Calculated properties

gaseous SiFCl2Br⁺, doublet, cation of: bromodichlorofluorosilane
functional: ωB97X-D3(BJ)
F Hirshfeld spin population: 0.00
minimum Hirshfeld atomic spin population ρs(Cl): 0.00
maximum Hirshfeld spin population on a single Cl atom: 0.28
Br Hirshfeld spin population: 0.71

gaseous BHFCl⁻, doublet, anion of: chlorofluoroborane
functional: ωB97X-D3(BJ)
remark: the ion is at best metastable
F Hirshfeld spin population: 0.08
Cl Hirshfeld spin population: 0.11

gaseous SiFBr2I⁻, doublet, anion of: dibromofluoroiodosilane
functional: ωB97X-D3(BJ)
F Hirshfeld spin population: 0.01
minimum Hirshfeld atomic spin population ρs(Br): 0.07
maximum Hirshfeld spin population on a single Br atom: 0.20
I Hirshfeld spin population: 0.30

gaseous GeH2FCl⁻, doublet, anion of: chlorofluorogermane
functional: ωB97X-D3(BJ)
F Hirshfeld spin population: 0.10
Cl Hirshfeld spin population: 0.17

gaseous CFClI2⁻, doublet, anion of: chlorofluorodiiodomethane
functional: ωB97X-D3(BJ)
F Hirshfeld spin population: 0.03
Cl Hirshfeld spin population: 0.07
minimum Hirshfeld atomic spin population ρs(I): 0.15
maximum Hirshfeld spin population on a single I atom: 0.41